a-InGaO (In:Ga = 2:1), In atom (bonded to 6 O at 2.09 to 2.27 Å), sample 4, generated by quenching, no defect introduced / LAK on r2SCAN geometries (remark: such values missed their lab check, which had only other elements; a learned potential made the glass) / ¹¹⁵In quadrupolar coupling constant C_Q: 213 MHz
amorphous In-Ga-Zn oxide (In:Ga:Zn = 2:1:2), In atom (neighbours O at 2.11, 2.13, 2.18, 2.20 and 2.24 Å; H at 1.90 Å; nearest metal Zn at 2.84 Å; 1.9 Å from the defect) at two interstitial H from a split H2 (charge 0; as one H on metal and a hydroxyl; the metals nearest to either H are In at 1.9 Å, Zn at 2.4 Å, Zn at 2.4 Å, Zn at 2.5 Å and Zn at 2.5 Å) / HSE06 on r2SCAN geometries (remark: such values missed their lab check, which had only other elements; a learned potential made the glass) / ¹¹⁵In quadrupolar coupling constant C_Q: 164 MHz / EFG asymmetry parameter η: 0.34
amorphous In-Ga-Zn oxide (In:Ga:Zn = 10:1:1), In atom (bonded to 6 O; 2.60 Å from the defect) at interstitial H (charge +1; as a hydroxyl; nearest metals In at 2.5 Å, In at 2.6 Å, In at 2.6 Å, In at 2.7 Å and In at 3.2 Å) / LAK on r2SCAN geometries (remark: such values missed their lab check, which had only other elements; a learned potential made the glass; the sign means little, as η is near 1) / ¹¹⁵In quadrupolar coupling constant C_Q: 67 MHz
glassy In2O3, In atom (bonded to 6 O at 2.12 to 2.29 Å), sample 6, generated by quenching, no defect introduced / r2SCAN with semicore states (remark: such values missed their lab check, which had only other elements; a learned potential made the glass; the sign means little, as η is near 1) / ¹¹⁵In quadrupolar coupling constant C_Q: 164 MHz
a-InGaO (In:Ga = 3:1), In atom (bonded to 5 O; to 6 O without the defect; 3.85 Å from the defect) at an O vacancy (charge +2; the missing O was bonded to 3 In; nearest metals In at 2.2 Å, In at 2.3 Å, In at 2.4 Å, Ga at 3.6 Å and Ga at 3.8 Å) / HSE06 on r2SCAN geometries (remark: such values missed their lab check, which had only other elements; a learned potential made the glass; includes a lasting rearrangement of the glass) / ¹¹⁵In quadrupolar coupling constant C_Q: -394 MHz
amorphous In-Zn oxide (In:Zn = 5:1), In atom (bonded to 6 O; to 5 O without the defect; 2.77 Å from the defect) at interstitial H (charge -1; as a hydroxyl; nearest metals Zn at 2.6 Å, In at 2.6 Å, In at 2.7 Å, In at 2.8 Å and In at 2.8 Å) / LAK on r2SCAN geometries (remark: such values missed their lab check, which had only other elements; a learned potential made the glass; it may ionize in a larger cell; metals trap two of the electrons, and in HSE06 such forms are almost never as stable as charge +1; includes a lasting rearrangement of the glass) / ¹¹⁵In quadrupolar coupling constant C_Q: 203 MHz
amorphous In-Ga-Zn-O (In:Ga:Zn = 2:3:1), In atom (neighbours O at 2.11, 2.18, 2.18 and 2.20 Å; H at 1.79 Å; nearest metal Ga at 2.82 Å; 1.79 Å from the defect) at interstitial H (charge -1; as H on metal; nearest metals In at 1.8 Å, In at 2.1 Å, Ga at 2.7 Å, Ga at 2.8 Å and In at 3.2 Å) / LAK on r2SCAN geometries (remark: such values missed their lab check, which had only other elements; a learned potential made the glass; the structure isn't a minimum in HSE06; usually not the lowest form at this charge; includes a lasting rearrangement of the glass) / ¹¹⁵In quadrupolar coupling constant C_Q: 188 MHz / EFG asymmetry parameter η: 0.07
amorphous In-Ga-Zn-O (In:Ga:Zn = 3:2:1), In atom (with a share of the trapped electrons; neighbours O at 2.05, 2.09 and 2.23 Å; nearest metal Ga at 2.62 Å; 2.1 Å from the defect) at an O vacancy holding one H (charge -1; as H on metal; the missing O was bonded to 2 In, 1 Ga and 1 Zn; nearest metals Ga at 2.1 Å, In at 2.1 Å, Zn at 2.5 Å, In at 2.5 Å and In at 3.6 Å) / r2SCAN meta-GGA (remark: such values missed their lab check, which had only other elements; a learned potential made the glass; metals trap two of the electrons, and in HSE06 such forms are almost never as stable as charge +1; includes a lasting rearrangement of the glass) / ¹¹⁵In quadrupolar coupling constant C_Q: -414 MHz / EFG asymmetry parameter η: 0.69
amorphous In-Ga-Zn-O (In:Ga:Zn = 1:4:1), In atom (bonded to 6 O at 2.14 to 2.44 Å), sample 3, generated by quenching, no defect introduced / r2SCAN with semicore states (remark: such values missed their lab check, which had only other elements; a learned potential made the glass) / ¹¹⁵In quadrupolar coupling constant C_Q: 171 MHz
amorphous InGaZnO4 of low density (5.24 g/cm³), In atom (bonded to 6 O; 3.45 Å from the defect) at an O vacancy with one H 2.5 Å away (charge -1; as H on metal; the missing O was bonded to 2 In and 2 Zn; the metals nearest to the vacant site are In at 1.7 Å, Zn at 1.8 Å, In at 2.1 Å, Zn at 2.3 Å and Ga at 3.4 Å) / r2SCAN meta-GGA (remark: such values missed their lab check, which had only other elements; a learned potential made the glass; it may ionize in a larger cell; metals trap two of the electrons, and in HSE06 such forms are almost never as stable as charge +1; the sign means little, as η is near 1) / ¹¹⁵In quadrupolar coupling constant C_Q: 100 MHz / EFG asymmetry parameter η: 0.95
a-InZnO (In:Zn = 2:1), In atom (bonded to 6 O; 3.75 Å from the defect) at an O vacancy (charge +2; the missing O was bonded to 3 In; nearest metals In at 2.3 Å, In at 2.7 Å, In at 2.8 Å, Zn at 2.9 Å and Zn at 3.0 Å) / HSE06 on r2SCAN geometries (remark: such values missed their lab check, which had only other elements; a learned potential made the glass; includes a lasting rearrangement of the glass) / ¹¹⁵In quadrupolar coupling constant C_Q: 166 MHz
a-InGaO (In:Ga = 1:1), In atom (bonded to 5 O; to 6 O without the defect; 2.60 Å from the defect) at an O vacancy (charge +2; the missing O was bonded to 3 In and 1 Ga; nearest metals In at 2.1 Å, Ga at 2.2 Å, In at 2.3 Å, In at 2.6 Å and Ga at 3.4 Å) / r2SCAN meta-GGA (remark: such values missed their lab check, which had only other elements; a learned potential made the glass) / ¹¹⁵In quadrupolar coupling constant C_Q: 180 MHz / EFG asymmetry parameter η: 0.76
amorphous In-Ga-Zn-O (In:Ga:Zn = 4:1:1), In atom (with a share of the trapped electrons; neighbours O at 2.15, 2.20, 2.25 and 2.29 Å; nearest metal In at 2.90 Å; 2.04 Å from the defect) at an O vacancy holding one H (charge -1; as H on metal; the missing O was bonded to 4 In; nearest metals In at 1.6 Å, In at 2.0 Å, In at 2.3 Å, In at 2.7 Å and In at 3.8 Å) / LAK on r2SCAN geometries (remark: such values missed their lab check, which had only other elements; a learned potential made the glass; it may ionize in a larger cell; metals trap two of the electrons, and in HSE06 such forms are almost never as stable as charge +1; the sign means little, as η is near 1) / ¹¹⁵In quadrupolar coupling constant C_Q: 305 MHz / EFG asymmetry parameter η: 0.97
amorphous In-Ga-Zn oxide (In:Ga:Zn = 2:1:1), In atom (bonded to 5 O at 2.07 to 2.22 Å), defect-free, quenched sample 8 / LAK on r2SCAN geometries (remark: such values missed their lab check, which had only other elements; a learned potential made the glass) / ¹¹⁵In quadrupolar coupling constant C_Q: 168 MHz
a-InZnO (In:Zn = 1:2), In atom (bonded to 5 O and 1 H; to 6 O without the defect; 2.02 Å from the defect) at interstitial H (charge -1; as H on metal; nearest metals Zn at 1.8 Å, In at 2.0 Å, In at 2.1 Å, Zn at 2.9 Å and Zn at 2.9 Å) / HSE06 on r2SCAN geometries (remark: such values missed their lab check, which had only other elements; a learned potential made the glass; usually not the lowest form at this charge; includes a lasting rearrangement of the glass) / ¹¹⁵In quadrupolar coupling constant C_Q: -193 MHz
amorphous In-Ga-Zn-O (In:Ga:Zn = 2:1:3), In atom (bonded to 6 O at 2.16 to 2.43 Å), sample 4, generated by quenching, no defect introduced / LAK on r2SCAN geometries (remark: such values missed their lab check, which had only other elements; a learned potential made the glass) / ¹¹⁵In quadrupolar coupling constant C_Q: 211 MHz